compound & symmetry & system & method & density of states within about 0.4 eV of the Fermi level [states/eV per atom] \\
\hline
Nb$_{2}$C & Pbcn & chromium-on-niobium substitution, 1 in every 16 substituted & PBEsol & 0.514 \\
Y$_{3}$IrCu$_{2}$Al$_{3}$ & P$\bar{6}$2m & - & PBEsol & 0.834 \\
Zr$_{4}$C$_{2}$SiSn & P$\bar{6}$m2 & - & r²SCAN & 0.355 \\
Hf$_{3}$Ti$_{2}$C$_{5}$ & Immm & neutral vacancy on the carbon sublattice (site 3 of 3), cell size N$_{atoms}$ = 30 & HSE06 & 0.125 \\